Computed values

Compound  Space group  Method  Formation enthalpy [eV atom⁻¹]
Tl3Mg2PaTe6  C2/m  r2SCAN+rVV10  -0.8